{"compound": "In₂AlAs₃", "space_group": "No. 63", "method": "DFT (PBEsol)", "lowest optical phonon at the zone centre (negative if imaginary) [cm⁻¹]": 22.01, "reflectance at 589 nm [%]": 58.16, "refractive index at 589 nm": 5.048, "extinction coefficient at 589 nm": 3.418, "refractive index at 193 nm": 0.991, "extinction coefficient at 193 nm": 2.287}
{"compound": "V₂NbCu₃", "space_group": "No. 123", "method": "HSEsol", "lowest optical phonon at the zone centre (negative if imaginary) [cm⁻¹]": 101.5}
{"compound": "ScGaN₂", "space_group": "No. 166", "method": "DFT (PBEsol)", "lowest optical phonon at the zone centre (negative if imaginary) [cm⁻¹]": 134.7}
{"compound": "Ta₃WO₆", "space_group": "No. 146", "method": "PET-OMAD-S (machine-learned potential)", "lowest optical phonon at the zone centre (negative if imaginary) [cm⁻¹]": 147.0}
{"compound": "Al₂GaPAs₂", "space_group": "No. 44", "system": "[100]–[001] shear strain: +4.5%", "method": "DFT (PBEsol)", "lowest optical phonon at the zone centre (negative if imaginary) [cm⁻¹]": 90.09, "mean electronic relative permittivity": 10.17, "long-wavelength refractive index (mean over directions)": 3.189}
{"compound": "Na₄CuP₂", "space_group": "No. 166", "method": "MACE-MPA-0 (machine-learned potential)", "lowest optical phonon at the zone centre (negative if imaginary) [cm⁻¹]": 70.10}
{"compound": "C₄H₄N₈", "space_group": "No. 14", "system": "at p = 2 GPa", "method": "rVV10", "lowest optical phonon at the zone centre (negative if imaginary) [cm⁻¹]": 49.91}
{"compound": "AgIn₂AsS₄", "space_group": "No. 31", "method": "MACE-MPA-0 (machine-learned potential)", "remark": "doubtful: it relaxed to a cell whose proportions differ from the given one's by over 8%", "lowest optical phonon at the zone centre (negative if imaginary) [cm⁻¹]": -37.76}
{"compound": "Ba₂CaNAs", "space_group": "No. 123", "method": "PET-OMat-S (machine-learned potential)", "lowest optical phonon at the zone centre (negative if imaginary) [cm⁻¹]": -52.57}
{"compound": "GeSi4C4Sn", "space_group": "I-4", "method": "PET-OMat-S (machine-learned potential)", "lowest optical phonon at the zone centre (negative if imaginary) [cm⁻¹]": 169.8}
{"compound": "SrCaZnS₃", "space_group": "No. 63", "method": "PET-MAD-S 1.6 (machine-learned potential)", "lowest optical phonon at the zone centre (negative if imaginary) [cm⁻¹]": 57.01}
{"compound": "C₁₃H₁₇F₂N₅O₂Pt", "space_group": "No. 2", "method": "rVV10", "lowest optical phonon at the zone centre (negative if imaginary) [cm⁻¹]": 34.70}